Computed values

Calculations on LaGdZn6Si3 in P-6, No. 174 with r²SCAN yield a number of electrons in occupied 5d states per La atom of 2.7, an occupied La 5d band center relative to the Fermi level of -3.06 eV, a number of electrons in occupied 4f states per La atom of 0.2, an occupied La 4f band center relative to the Fermi level of -2.11 eV, a number of electrons in occupied 5d states per Gd atom of 2.6 and an occupied Gd 5d band center relative to the Fermi level of -2.99 eV. With r2SCAN+rVV10 shifted to the HSE06 gap, we obtain for Y2TeS2 in Immm a na(589 nm) of 2.89, a RI at 589 nm (along b) of 2.50 and a refractive index along the c axis at 589 nm of 2.74. Calculations on Mg2FeCo3 in R-3m, No. 166 with r²SCAN yield a number of electrons in occupied 3d states per Fe atom of 6.8, an occupied Fe 3d band center relative to the Fermi level of -2.88 eV, a number of electrons in occupied 3d states per Co atom of 7.9 and an occupied Co 3d band center relative to the Fermi level of -2.60 eV. Calculations on Na3ZnB5O10 in P2_1/c, No. 14 with r²SCAN yield an effective mass of electrons of 0.56 m0. Calculations on C4H2KN5O6 in P2_1/c, No. 14 with r2SCAN+rVV10 yield an elastic constant C11 of 78.0 GPa, an elastic constant C12 of 11.0 GPa, an elastic constant C13 of 20.9 GPa, an elastic constant C22 of 19.9 GPa, an elastic constant C23 of 17.5 GPa and an elastic constant C33 of 36.4 GPa. Calculations on Cs3MoF6 in Fm-3m, No. 225 with r2SCAN+U yield an E above hull of 0.0 meV per atom and a ρ of 4.45 g cm⁻³. Calculations on Sc6AsSe3S2 in C2/m, No. 12 with r²SCAN yield a density of states at the Fermi energy of 0.47 per eV per atom. Calculations on CrVI6 in C2/c, No. 15 with r2SCAN+U+rVV10 yield a magnetisation μ0M of 0.21 T.